We ran DFT (r2SCAN) on GeCr2VSe2S4 (P1) (remark: doubtful: it includes the strain energy of another functional's geometry) and found that its energy of mixing from GeCr2VSe6 and GeCr2VS6 in the R3 structure is 16.13 meV/atom.